DFT results

1. wurtzite AlN (space group P63mc), Hf–Y defect pair (Hf_Al–Y_Al), charge 0, spin 1/2, about C1 symmetry, nucleus: N with 3 Al at 1.87 to 1.89 Å and 1 Hf at 2.10 Å, 2.1 Å from the atom with the most spin: r2SCAN on HSE06 geometries quadrupolar coupling constant CQ for nitrogen-14 -0.91 MHz, atomic spin population (Voronoi partitioning) 0.037 electrons